First-principles data

crystal, case, theory, remark, isotropic ¹¹B hyperfine coupling a [MHz], axial ¹¹B hyperfine coupling b (A∥ = a + 2b) [MHz]
h-boron nitride, "H–C defect pair (H_i–C_N), at the measured lattice, charge -1, spin 1/2, about C3v symmetry, nucleus: B with 3 N at 1.48 Å and 1 H at 1.55 Å, 1.55 Å from the atom with the most spin", r2SCAN on HSE06 geometries, this charge is never the stable one; in a test radical the isotropic part was over 25% off the all-electron value, 92.3, 22.3